Calculated properties

Pd_Si defect 2.8 Å beneath the Si/Ti-terminated (131) surface of C54 TiSi<sub>2</sub>, lattice constants ordered a < b < c by r2SCAN+rVV10 on rescaled rev-vdW-DF2 geometries (remark: the same calculation in rev-vdW-DF2 missed its lab check on pure metals) => substitution energy (Pd taken from solid Pd, Si returned to solid Si) 0.78 eV, segregation energy (from the like site 4.6 Å deep, negative if this site is favored) -0.48 eV
single silver atom substituted into the molybdenum lattice 5.2 Å beneath the (111) face by rev-vdW-DF2 (remark: this method missed its lab check on pure metals) => substitution energy (Ag taken from solid Ag, Mo returned to solid Mo) 2.16 eV
Si-terminated hexagonal MoSi<sub>2</sub>(10-11) with one Mo atom 2.4 Å below the surface replaced by Rh by BEEF-vdW on rescaled rev-vdW-DF2 geometries (remark: the same calculation in rev-vdW-DF2 missed its lab check on pure metals) => substitution energy (Rh taken from solid Rh, Mo returned to solid Mo) -0.20 eV, segregation energy (from the like site 4.6 Å deep, negative if this site is favored) -0.60 eV